First-principles data

Task: estimate the PBEsol result for HgPb2ZnTe4 (C2/m).
Answer: Debye temperature ΘD from the average sound velocity 141.7 K

Task: estimate the PBEsol result for Hg3STe2 (Cc).
Answer: Debye temperature ΘD from the average sound velocity 143.3 K

Task: estimate the PBEsol result for WTa3C4 (Amm2).
Answer: Debye temperature ΘD from the average sound velocity 341.1 K

Q: What does Stillinger-Weber (force field) give for ZnHg2Te3 (I212121)?
A: The Debye temperature ΘD from the average sound velocity is 131.4 K.

Q: What does PBEsol give for KAuS2 (P4/mbm)?
A: The Debye temperature ΘD from the average sound velocity is 183.3 K.

Q: What does PBEsol give for TiPtNi2 (Cmcm)?
A: The Debye temperature ΘD from the average sound velocity is 413.3 K.

Q: What does PBEsol give for TiW2CN2 (Amm2)?
A: The Debye temperature ΘD from the average sound velocity is 683.4 K.

Task: estimate the PBEsol+D3 result for RbLiTeCl6 (P312) (remark: doubtful: it relaxed to a cell whose proportions differ from the given one's by over 8%).
Answer: Debye temperature ΘD from the average sound velocity 149.1 K

Task: estimate the PBEsol result for BaInBi (P3m1).
Answer: Debye temperature ΘD from the average sound velocity 143.1 K

Q: What does PBEsol give for HgInAlTe4 (I-4)?
A: The Debye temperature ΘD from the average sound velocity is 160.2 K.

Q: What does LDA give for RbMgBi (P4/nmm)?
A: The Debye temperature ΘD from the average sound velocity is 163.0 K.

Q: What does PBEsol give for LaScS2 (P4/mmm)?
A: The Debye temperature ΘD from the average sound velocity is 343.9 K.

Q: What does PBEsol give for HfNb2C2 (Immm)?
A: The Debye temperature ΘD from the average sound velocity is 527.3 K.

Task: estimate the HSE06 result for BaTiWO6 (P312).
Answer: Debye temperature ΘD from the average sound velocity 353.1 K

Task: estimate the optPBE-vdW result for CaSnTeO6 (P312).
Answer: Debye temperature ΘD from the average sound velocity 433.9 K

Task: estimate the PBEsol result for KCuAl2Se4 (I-4).
Answer: Debye temperature ΘD from the average sound velocity 145.2 K

Q: What does PBEsol give for Cu2CdGeS4 (I-42m)?
A: The Debye temperature ΘD from the average sound velocity is 309.5 K.

Q: What does MACE-MPA-0 (machine-learned potential) give for CrCo2 (Immm)?
A: The Debye temperature ΘD from the average sound velocity is 565.0 K.

Q: What does PBEsol give for BaAuZn2 (R3m)?
A: The Debye temperature ΘD from the average sound velocity is 168.9 K.

Q: What does PBEsol give for Ca6Te2Se3 (C2/m)?
A: The Debye temperature ΘD from the average sound velocity is 277.4 K.

Q: What does PBEsol give for Ca2Cu2Ge2C (C2/m)?
A: The Debye temperature ΘD from the average sound velocity is 367.0 K.

Q: What does PBEsol give for ScZnPO (R-3m)?
A: The Debye temperature ΘD from the average sound velocity is 491.9 K.

Q: What does PBEsol give for Ca4AsBiO (I4mm)?
A: The Debye temperature ΘD from the average sound velocity is 319.9 K.

Q: What does HSE06 give for YPdZn2Al (Imm2)?
A: The Debye temperature ΘD from the average sound velocity is 254.4 K.